DyCu₂Al₂ (space group #139)
functional: PBEsol
E_form: -0.4 eV/atom